DFT results

1. GaAlAs2 in P3m1, trigonal: AM05 (remark: without LO-TO splitting) highest optical phonon frequency at Γ 353 1/cm
2. Pb2HfZrO6 in P4/mmm, tetragonal: DFT (LDA) (remark: without LO-TO splitting) highest optical phonon frequency at Γ 789 1/cm
3. HfOs in Pm-3m: DFT-PBE (remark: without LO-TO splitting) highest optical phonon frequency at Γ 150 1/cm
4. paraelectric lithium tantalate: DFT-PBE (remark: without LO-TO splitting) highest optical phonon frequency at Γ 884 1/cm
5. Zn4GeSi3Sb8 in P-4, tetragonal: MACE-MPA-0+D3(BJ) (machine-learned potential) (remark: without LO-TO splitting) highest optical phonon frequency at Γ 333 1/cm
6. rubidium tetrachloroplatinate in P4/mmm, tetragonal: DFT-PBEsol (remark: without LO-TO splitting) highest optical phonon frequency at Γ 332 1/cm
7. Au2SnS3 in Imm2: PET-MAD-S 1.6 (machine-learned potential) (remark: without LO-TO splitting) highest optical phonon frequency at Γ 334 1/cm
8. W2MoN3 in Imm2: SevenNet-0 (machine-learned potential) (remark: without LO-TO splitting) highest optical phonon frequency at Γ 505 1/cm
9. WVS4, two-dimensional (2D) nanosheet, +2.4% equibiaxial in-plane strain: DFT-r2SCAN (remark: without LO-TO splitting) highest optical phonon frequency at Γ 402 1/cm
10. Na2PtO6 in R-3, rhombohedral: PET-OMat-S (machine-learned potential) (remark: without LO-TO splitting) highest optical phonon frequency at Γ 774 1/cm
11. Hg2SSe in P3m1, trigonal, under biaxial strain of -3% in the (0001) plane, other dimensions fixed: DFT-PBE (remark: without LO-TO splitting) highest optical phonon frequency at Γ 250 1/cm
12. Ga2PAs in P3m1, trigonal: DFT-PBE (remark: without LO-TO splitting) highest optical phonon frequency at Γ 343 1/cm